Computed values

According to DFT-r2SCAN, Sr2HfO4 (space group Pbca) has a calculated Eg^dir of 4.69 eV.
According to DFT-r2SCAN, GaInCdGeN₄ (space group P2₁) has a calculated Eg^dir of 1.22 eV.
According to r²SCANh, Ta₆BaO₁₆ (space group Amm2) has a calculated Eg^dir of 4.33 eV, a calculated band-gap energy (incl. SOC) of 3.56 eV, a density of 8.19 g/cm³ and an E_hull (compound itself excluded from the hull) of 6 meV atom⁻¹.
At the DFT-HSE06 level, CaTiTa3V2Co2Ru4Sb7 (space group R3m) shows a calculated Eg^dir of 1.06 eV.